DFT results

Q: What does r2SCAN give for orthorhombic Sc3Ni3Li2ZnAl3 (space group Imm2)?
A: The density of electronic states g(E) within roughly 0.4 eV on either side of the Fermi level is 0.566 states/eV per atom, the VRH shear modulus G is 55.45 GPa, the polycrystalline Young's modulus (Hill) is 140.9 GPa, the mixing enthalpy with respect to F-43m ScNiZnAl and F-43m ScNiLiAl is -9.380 meV per atom, the νH is 0.271 and the speed of sound (longitudinal, polycrystalline) is 6.265 km s⁻¹.

Q: What does r²SCAN+SOC give for Pb-site Sb (6-fold site) in rhombohedral Pd3Pb2Se2 (space group R-3m) (1 in 8)?
A: The density of electronic states g(E) within roughly 0.4 eV on either side of the Fermi level is 0.349 states/eV per atom.